Calculated properties

| formula | space group | system | functional | result |
|---|---|---|---|---|
| MoNbTiZn | P4mm | -3% uniaxial strain along [001], other dimensions held | r2SCAN | DOS near EF (about ±0.2 eV) 0.765 states/eV per atom; average vF 3.057 10⁵ m/s; E(ε) − E(0) 10.61 meV per atom; axial stress under uniaxial loading (tensile positive) -7.599 GPa |
| AlPdSn | F4̄3m | - | PBEsol | second-order elastic constant C44 36.28 GPa; Poisson's ratio νH in the Hill approximation 0.362; polycrystalline longitudinal sound velocity 4.549 km/s; speed of sound (shear waves, polycrystal) 2.117 km/s; elastic Debye temperature θD 264.6 K |
| RhIr2 | P-3m1 | - | r2SCAN | calculated energy band gap 0.0 eV |
| rhombohedral lanthanum gallium oxide | - | +3.6% biaxial strain in the (0001) plane | AM05 | lowest zone-centre optic mode frequency (negative when imaginary) 63.57 cm-1; ⟨ε∞⟩ 5.151; orientationally averaged refractive index in the long-wavelength limit 2.269; birefringence Δn (ne − no) -0.085 |
| InRu₃V₂ | P4/mmm | - | rev-vdW-DF2 | atomic volume 15 A^3/atom |
| cubic perovskite caesium calcium chloride | Pm3̄m | - | evGW0@r²SCAN | calculated minimum vertical band gap 8.785 eV |
| AgBr₆Cs₂Lu | Fm3̄m | - | PBEsol | hole effective mass (harmonic mean over directions) 0.609 m0; Voigt–Reuss–Hill shear modulus 9.75 GPa; E_VRH 26.10 GPa; second-order elastic constant C11 42.63 GPa; second-order elastic constant C12 19.15 GPa |
| Ge₂PtSSe₅ | Cm | - | r²SCAN+rVV10 | atomic volume 22 A^3/atom |
| Ge₂Pt₃Sn | P6/mmm | on the lattice of SnCo3Ge2 | r²SCAN+rVV10 | DOS near EF (about ±0.2 eV) 0.471 states/eV per atom |
| ScAlN2 | Pmc21 | - | HSE06 | calculated energy band gap 2.8 eV |
| O₂P | C2 | - | HSE06+D3(BJ) | calculated energy band gap 4.8 eV |
| vanadium(IV) sulfide | R3̄m | on the lattice of NbS2 | LDA (VWN) | magnetic moment per atom 0.3 Bohr magnetons per atom |